Bi2InO6Y (Pc) by rSCAN (remark: doubtful: it includes the strain energy of another functional's geometry) => energy of mixing from BiInO3 and BiYO3 in the Pna21 structure 5.008 meV/atom